First-principles data

An In atom (bonded to 5 O; to 6 O without the defect; 3.95 Å from the defect) at an O vacancy (charge 0; the missing O was bonded to 2 In and 1 Ga; nearest metals Ga at 1.1 Å, In at 2.0 Å, In at 3.0 Å, Zn at 3.2 Å and In at 3.6 Å) in a-InGaZnO4 (cooling rate 270 K/ps) was studied in r²SCAN (remark: not checked against measurements; a learned potential made the glass; includes a lasting rearrangement of the glass; with the core hole its sign may differ), where its initial-state In 1s binding-energy shift (relative to its element's mean in the defect-free film) equals 0.22 eV and its initial-state In 1s binding-energy shift (relative to the same atom without the defect) equals 0.03 eV.